HSEsol gives Ag8Mg16Ga7AlTe32 (I-42m) a calculated energy band gap of 2.16 eV. r²SCAN+rVV10 predicts that tetragonal BeSiSb2 (No. 115) has a calculated energy band gap of 0.00 eV. DFT-HSE06 gives orthorhombic Cs2MnTe2 (No. 72) a calculated energy band gap of 3.16 eV. DFT-HSE06 gives scheelite-type SrMoO4 (I41/a) a calculated energy band gap of 5.16 eV. G0W0 with spin-orbit coupling predicts that Sr5Si2N6 (P212121) has a calculated energy band gap of 3.11 eV. DD-r²SCANH predicts that orthorhombic Ca3VN3 (No. 63) has a calculated energy band gap of 2.07 eV. DFT-r2SCAN predicts that cubic NaBa4Sb3O12 (No. 229) has a calculated energy band gap of 2.56 eV. DFT-r2SCAN predicts that hexagonal Ce2Ni12P7 (No. 174) has a calculated energy band gap of 0.00 eV.